Simulation summary

compound & space group & case & method & remark & result \\
\hline
cubic GaAs & - & Ga-site Sn next to the H interstitial (Sn_Ga–H_i), charge 0, C3v symmetry & PBEsol at r²SCAN's lattice & - & H–Sn bond length at the defect (64-site supercell, single k-point) 1.843 angstrom \\
bilayer model 2 of a-HfO2 on top of a-SiO2 & - & O atom (bonded to 3 Hf at 1.95 to 2.25 Å; 4.6 Å into the amorphous HfO2 from the interface) in a stack & PBEsol ΔSCF on HSE06 geometries & atoms' shifts narrowly missed their lab check; one small model of the interface & O 1s core-level shift with respect to the mean binding energy in the a-HfO2 interior -0.27 eV; initial-state component of the oxygen 1s chemical shift from the mean peak position inside the amorphous HfO2 -0.25 eV; core-hole screening contribution to the O 1s shift with respect to the average line in the interior of the amorphous HfO2 -0.02 eV \\
parallel bilayer of CdI2-type CaCl2 on InSe sliding from AbbA BcA to AbbA CaB stacking & - & sites lettered from the bottom, anions in capitals, strained to a common lattice & optB86b-vdW & not checked against measurements; sensitive to the choice of valence shells & interlayer binding energy (in AbbA CaB stacking) 15.39 meV/Å²; sliding barrier (out of AbbA CaB stacking) 19.80 meV per unit cell; sliding barrier per area (out of AbbA CaB stacking) 1.404 meV/Å²; sliding barrier (out of AbbA BcA stacking) 13.81 meV per unit cell; peak interlayer shear stress (out of AbbA CaB stacking) 298 MPa \\
the gas-phase dissociation InBr2I → InBr2 + I & - & - & B2GP-PLYP-D3(BJ)//ωB97X-D3(BJ) & not checked against measurements & D_0 2.60 eV \\
Pt (111), bare & - & reaction Ru(tmm)(CO)3 → Ru(tmm)(CO)2* + CO* (Ru(tmm)(CO)3 = tricarbonyl(trimethylenemethane)ruthenium) at a full inhibitor layer of ethanol (bound by EtOH → C2H5O* + ½ H2; 4.2 per nm²), less one molecule per cell,, 1.67 nm² cell & optB88-vdW//r²SCAN+rVV10 & not checked against measurements & E(adsorbed products) − E(separated reactants) -0.18 eV \\
an isolated pair of neutral La and Hf atoms & - & lowest electronic state found, spin-unrestricted & scalar-relativistic r²SCAN & - & excess of α over β electrons at an interatomic distance of 0.4 Å 1; excess of α over β electrons at an interatomic distance of 0.45 Å 1; excess of α over β electrons at an interatomic distance of 0.5 Å 1; excess of α over β electrons at an interatomic distance of 0.6 Å 1; excess of α over β electrons at an interatomic distance of 0.9 Å 1; excess of α over β electrons at an interatomic distance of 1 Å 1 \\
clean amorphous InGaZnO4 & - & N atom (bonded to H and 2 C, and to Zn of the surface; donating an H bond to O) of intact adsorbed HNMe2, coverage 0.86 per nm² & PBEsol ΔSCF on r²SCAN+rVV10 geometries & not checked against measurements; one small patch, and a learned potential made the glass & core-level N 1s binding-energy shift (relative to N bonded to H and 2 C in gaseous HNMe2) 1.17 eV \\
HfF4(100) & - & reaction HfI* + 3 F* → Hf vacancy + HfF3I(g) at a top Hf atom (originally bonded to 6 F), 1.52 nm² cell & ωB97M-V//r²SCAN+rVV10 & not checked against measurements & energy to desorb the etch product 3.62 eV \\
bare rutile TiO2(110) & - & reaction HfCl4 → HfCl3* + Cl* (dissociative adsorption), 1.15 nm² cell & rev-vdW-DF2//r²SCAN+rVV10 & not checked against measurements; sensitive to the slab's thickness & precursor-state adsorption energy before reaction (negative = bound) -1.80 eV; energy of reaction, from isolated reactants to product -1.56 eV; E(product, best site found) − E(separated reactants) -2.68 eV \\
WSi2 & I4/mmm & interstitial Na diffusion & optB86b-vdW on r²SCAN geometries & not checked against measurements; may not be converged with the cell's size & formation energy of the highest transition state for Na migration, referenced to bulk Na 9.90 eV \\
the reaction SiHN(CH3)2* → SiN(CH3)2* + H* on Si-terminated ZrSi2(021) (axes c < a < b) & - & - & r²SCAN+rVV10//rev-vdW-DF2 & the same calculation in rev-vdW-DF2 missed its lab check & activation energy from the adsorbed reactant 0.27 eV \\
gas-phase dissociative electron attachment e⁻ + P(OEt)2 → P(OEt)⁻ + OEt & - & - & r²SCAN-D4//ωB97X-D3(BJ) & not checked against measurements; a structure keeps a stray imaginary mode & minimum energy thermochemically required for the reaction at 0 K 2.74 eV \\
wurtzite Al0.75Sc0.25N with La on 16.7% of the cation sites & - & (0001) film at +2% biaxial strain, one quasi-random Al28Sc12La8N48 cell, single domain & r²SCAN+rVV10 & this method missed its lab check & substrate-clamped piezoelectric constant d33,f in the out-of-plane direction 13.62 pm/V \\
4H-SiC & P63mc & Si-site Cu (Cu_Si), 4H polytype, charge -1, spin 1, on the hexagonal site of Si, about C3v symmetry, nucleus: Cu with 4 C at 2.00 to 2.03 Å, part of the defect and with the most spin & PBEsol on HSE06 geometries & not checked against measurements; not fully relaxed & copper-63 quadrupolar coupling constant 64.2 MHz \\
bare (111)-oriented copper surface & - & Si atom (bonded to 2 H, and to 3 Cu of the surface) of intact adsorbed Si3H8, coverage 1.14 per nm² & PBEsol ΔSCF on r²SCAN+rVV10 geometries & not checked against measurements; partly dissociated, with a bond stretched by over 18% & core-level Si 2p3/2 binding-energy shift (relative to Si bonded to 2 H and 2 Si in gaseous Si3H8, after adding the adsorbate-free surface's work function) -1.53 eV \\
the gas-phase dissociative electron attachment e⁻ + Si(NMe2)(OEt) → Si(NMe2)⁻ + OEt & - & - & r²SCAN-D4//ωB97X-D3(BJ) & not checked against measurements; a ground state's spin is unsure; a structure keeps a stray imaginary mode & minimum energy thermochemically required for the reaction at 0 K 3.99 eV \\
Al2Pt & Fm-3m & 0.2 at.% excess Al & RPBE + transition-state theory with r²SCAN vibrations & the same calculation in r2SCAN missed its lab check on diffusion in compounds; a lower path may exist & diffusion activation energy Q of Al for net transport, not tracer diffusion, at 300 °C 1.35 eV; base-10 logarithm of the net-transport diffusion coefficient of aluminum, as distinct from its tracer value, in cm²/s at 100 °C -20.4; base-10 logarithm of the net-transport diffusion coefficient of aluminum, as distinct from its tracer value, in cm²/s at 300 °C -14.0; base-10 logarithm of the net-transport diffusion coefficient of aluminum, as distinct from its tracer value, in cm²/s at 400 °C -12.2 \\
Ga-substituted wurtzite Al0.75Sc0.25N (8.33% cation-site substitution) & - & (0001) film at 0% biaxial strain, one quasi-random Al32Sc12Ga4N48 cell, uniform polarization reversal through the layered hexagonal structure & r²SCAN+rVV10 & - & V‡ per cation site 20.29 Å³; axial ratio c/a of the saddle-point configuration 1.399; computed electronic band gap (at the transition state) 2.1 eV \\
bare (100) face of TiN & - & surface Ti atom (bonded to 5 N, and to O of the adsorbate; 0.1 Å below the adsorbate-free surface's top heavy atom; one of 4 alike) beside intact adsorbed W(CO)6, coverage 0.86 per nm² & r²SCAN+rVV10 & - & d_min(Ti–N) 2.04 angstrom; longest Ti–N bond length 2.12 angstrom; length of the Ti-O bond to the adsorbed species 2.46 angstrom \\
WCl5 on clean NiAl(110) & - & coverage 1.08 per nm², intact & r²SCAN+rVV10 & - & minimum W-Ni distance between adsorbate W and surface Ni 2.43 angstrom; minimum Cl-Al distance between adsorbate Cl and surface Al 2.32 angstrom; largest adsorption-induced change in W-Cl bond length 0.233 angstrom \\
Mg-doped polar orthorhombic Hf0.5Zr0.5O2 (Pca2₁) with Mg on 6.25% of cation sites and charge-compensating vacancies on 3.12% of O sites & - & (111) film at +2% biaxial strain, one quasi-random Hf15Zr15Mg2O62 cell & r²SCAN+rVV10 & - & mean Z* of Mg 2.27 e; mean Z* of Hf 5.17 e; mean Z* of Zr 5.28 e; mean Z* of O -2.60 e \\
CdSe & P63mc & inclusion of four cubically stacked layers on (0001), both faces together & HSE06 on r²SCAN geometries & not checked against measurements & planar fault energy 2.0 mJ/m² \\
gas-phase dissociative ionization e⁻ + WO2(OiPr)2 → WO(OiPr)2 + O⁺ + 2 e⁻ & - & - & ωB97M-V//ωB97X-D3(BJ) & not checked against measurements & minimum energy thermochemically required for the reaction at 0 K 20.58 eV \\
HCl adsorbed on the Co/Si termination of CoSi2(110) & - & - & optB88-vdW//rev-vdW-DF2 & the same calculation in rev-vdW-DF2 missed its lab check on binding energies & adsorption Gibbs free energy ΔG_ads(T, p) at T = 200 °C and p = 10 Pa, harmonic approximation 0.67 eV; adsorption Gibbs free energy ΔG_ads(T, p) at T = 300 °C and p = 10 Pa, harmonic approximation 0.87 eV; adsorption Gibbs free energy ΔG_ads(T, p) at T = 400 °C and p = 10 Pa, harmonic approximation 1.06 eV \\
h-BN & P63/mmc & B-site Cr (Cr_B) & r²SCAN+rVV10 & this charge state isn't settled & shortest Cr–N bond length, q = -1 1.88 angstrom; off-centre displacement of the Cr atom at charge -1 1.15 angstrom; shortest Cr–N bond length, q = -2 1.91 angstrom; off-centre displacement of the Cr atom at charge -2 1.11 angstrom \\
a free-standing (110) film of 8 cation layers cut from tetragonal (P42/nmc) HfO2 & - & indexed on a 3.6 × 3.6 × 5.2 Å cell, with 2 × (O replaced by 2 F) on each face per 26 Å² cell & r²SCAN+rVV10 & not checked against measurements & energy of the parent bulk crystal relative to the bulk monoclinic (P21/c) phase 127.8 meV per cation \\
vacancy of Sb in free-standing monolayer antimonene (buckled honeycomb) & - & - & r²SCAN+rVV10 with spin–orbit coupling & such values missed their lab check & E(0/1-) - E_VBM 1.04 eV; E_CBM - E(0/1-) 0.19 eV; ε(0/-1) − E_vac -3.76 eV \\
glassy SiO2 & - & one N2 molecule, at one cell's lowest site, centred 3.06 Å from the nearest atom of the undisturbed glass, closest contact N to O 2.97 Å & r²SCAN+rVV10 & not checked against measurements; a learned potential made the glass & energy of solution from the gas phase (negative if energetically favourable) -0.26 eV; change in zero-point energy on dissolution 0.03 eV \\
bare Mo(110) & - & H2 adsorbed on a full inhibitor layer of 3-hexyne (bound by hexyne → C6H9* + ½ H2; 3.3 per nm²), 1.54 nm² cell & r²SCAN+rVV10 & this method missed its lab check on layers' densities and losses; the reference surface relaxed to a lower form & energy change on adsorption of the intact molecule (negative if bound) -0.17 eV \\
SiO2/GaN (polar faces) & - & Ga atom (bonded to 3 N at 1.87 to 1.89 Å; 2.3 Å from the defect's centre; 1.0 Å into the GaN from the interface at the Ga face (0001) of GaN) at an O vacancy (charge +2; 1.2 Å into the amorphous SiO2 from the interface at the Ga face (0001) of GaN) in a stack & r²SCAN ΔSCF on HSE06 geometries & atoms' shifts narrowly missed their lab check; one small model of the interface; atoms move off their sites & ΔEB(Ga 2p) with respect to the mean EB inside the GaN without the defect 1.71 eV \\
reactant complex of the gas-phase reaction CH3C(O)OH + Si(OCH3)(OSiH3)3 → CH3OH + Si(OSiH3)3(OC(O)(CH3)) & - & singlet; second reactant: a molecular model of a methoxy group; surface modeled: silica & ωB97X-D3(BJ) & - & entropy relative to the separated reactants at 298 K and 1 bar -194.0 J/(mol K); net Hirshfeld charge on the first reactant moiety 0.03 e \\
Ti-site-substituted SrTiO3 in the perovskite structure (1 Zr per 4 f.u.) & - & (111) film clamped to the lattice of SrRuO3, space group P1, pseudocubic axes a ≤ b ≤ c, single domain at 0 K and fixed strain & DFT-LDA & the same calculation in r2SCAN+rVV10 missed its lab check; a very soft mode makes the permittivity uncertain normal to the film; functionals disagree over twofold along one direction; for one orientation of the dopants; the cell is polar, so this may be a frozen ferroelectric's response; omits the quantum motion that keeps real SrTiO3 non-polar & orientationally averaged static dielectric constant 207; static dielectric constant εs normal to the film plane 248; static κ along the a axis 348; b-axis static dielectric constant 210; static dielectric constant along c 62.5 \\